Simulation summary

Compound	Symmetry	System	Method	Result
Ca2AuN	Cmcm	(010) surface	GGA-PBE	γ_surf 0.52 J/m2
solid solution of 20 mol% CuBr in CuI, Li-doped at a level of 10^16.5 cm⁻³, after growth at 350 °C with anion share 1	-	-	HSE (33% exact exchange) defect energies in mass action	log10 of the hole concentration in cm⁻³ 20.66; log₁₀ of the concentration of compensating charges in cm⁻³ 13.5
HfS4Si	C2/m, No. 12	-	r2SCAN+rVV10	ρ 4.09 g/cm³; energy relative to competing phases 64 meV/atom; cohesive energy per atom 5.18 eV/atom
Y2CdSe4 (yttrium cadmium selenide)	P2/c, No. 13	-	r2SCAN+rVV10	E_form -1.74 eV/atom
Li2Ac3Rh7 intermetallic	P6_3/mmc, No. 194	-	r²SCAN	E_form -0.47 eV/atom
Chevrel-phase CuMo3S4	P-1, No. 2	ion: Cu, by: vacancy	the learned potential PET-MAD (on structures that it relaxed and DFT didn't)	Cu vacancy migration barrier from a machine-learned potential 0.25 eV; Em(V_Cu) for 3D percolation (MLIP) 0.31 eV
compound ZrOs (B2) with osmium richness equal to 0.25	-	-	PBE (five facets)	surface energy (mean) 1.67 J/m2; fractional area of exposed {100} planes 29.5 %; ⟨Φ⟩ 3.29 eV
LaThAl6 intermetallic	P-6m2, No. 187	-	r²SCAN	ρ 5.11 g/cm³; energy relative to competing phases -6 meV/atom; cohesive energy per atom 4.40 eV/atom; D(EF) 0.17 per eV per atom